{"compound": "TaNbRu6", "space_group": "I4/mmm", "system": "neutral Ta vacancy, 32-atom cell, from the pure elements", "method": "r²SCAN", "defect formation energy [eV]": 4.53}
{"compound": "Zr6C5", "space_group": "C2/m", "system": "neutral C vacancy (site 3 of 3), 33-atom cell, C-rich", "method": "HSE", "remark": "doubtful: it includes the strain energy of another functional's geometry", "defect formation energy [eV]": 1.97}
{"compound": "MgIn2Se4", "space_group": "Fd-3m, cubic", "system": "V_{Se}^{×} center, 28-atom cell, from the pure elements", "method": "HSE", "remark": "doubtful: it includes the strain energy of another functional's geometry", "defect formation energy [eV]": 2.56}
{"compound": "NbW2MoCo8", "space_group": "P3m1", "system": "neutral W vacancy (next to 12 Co, 1 Mo and 3 W), 36-atom cell, from the pure elements", "method": "vdW-DF2", "remark": "doubtful: it includes the strain energy of another functional's geometry", "defect formation energy [eV]": 1.84}
{"compound": "Ti2RhSi2", "space_group": "P4/mbm", "system": "neutral Rh vacancy, 30-atom cell, from the pure elements", "method": "HSE", "remark": "doubtful: it includes the strain energy of another functional's geometry", "defect formation energy [eV]": 4.46}
{"compound": "ZrNbW2N4", "space_group": "P-6m2, hexagonal", "system": "V_{N}^{×} center (next to 3 W and 3 Zr), 32-atom cell, from the pure elements", "method": "SevenNet-0 (machine-learned potential)", "defect formation energy [eV]": 1.35}
{"compound": "Ba3SnS4", "space_group": "Pmm2", "system": "neutral Sn vacancy, 32-atom cell, from the pure elements", "method": "HSE", "defect formation energy [eV]": 0.25}
{"compound": "Ca2PdCuAl4", "space_group": "Amm2, orthorhombic", "system": "V_{Pd}^{×} center, 32-atom cell, from the pure elements", "method": "SevenNet-0 (machine-learned potential)", "defect formation energy [eV]": 2.32}
{"compound": "ordered Hf0.5Ti0.5S1.25Se0.75", "space_group": "Pm, monoclinic", "system": "V_{S}^{×} center (site 4 of 5), 24-atom cell, from the pure elements", "method": "r²SCAN", "remark": "doubtful: it includes the strain energy of another functional's geometry", "defect formation energy [eV]": 3.79}
{"compound": "ordered Sc0.25Ga0.5Al0.25N", "space_group": "P-4m2, tetragonal", "system": "V_{Ga}^{×} center, 32-atom cell, from the pure elements", "method": "r²SCAN", "remark": "doubtful: the cell, or its vacuum, may be too small for this result", "defect formation energy [eV]": 6.78}
{"compound": "YFe4Ni8", "space_group": "C2/m, monoclinic", "system": "V_{Fe}^{×} center, 26-atom cell, from the pure elements", "method": "r²SCAN", "defect formation energy [eV]": 1.26}
{"compound": "BaSr2AlO", "space_group": "Pmmm", "system": "neutral Sr vacancy, 30-atom cell, from the pure elements", "method": "HSE", "remark": "doubtful: it includes the strain energy of another functional's geometry", "defect formation energy [eV]": 1.14}
{"compound": "Pd5CuAs", "space_group": "P4/mmm", "system": "neutral Pd-on-Cu antisite, 28-atom cell, from the pure elements", "method": "WC", "remark": "doubtful: it includes the strain energy of another functional's geometry", "defect formation energy [eV]": 0.09}
{"compound": "MoCo4Pt", "space_group": "F-43m, cubic", "system": "Mo_{Pt}^{×} center, 24-atom cell, from the pure elements", "method": "r²SCAN", "defect formation energy [eV]": -0.06}
{"compound": "Ti3Nb2Al2C3", "space_group": "R-3m, rhombohedral", "system": "V_{C}^{×} center (next to 3 Nb and 3 Ti), 40-atom cell, from the pure elements", "method": "HSE", "remark": "doubtful: it includes the strain energy of another functional's geometry", "defect formation energy [eV]": 2.25}
{"compound": "HfPtSe2Te2", "system": "V_{Hf}^{×} center in a sheet, 36-atom cell, from the pure elements", "method": "DFT-LDA", "remark": "doubtful: it includes the strain energy of another functional's geometry", "defect formation energy [eV]": 5.14}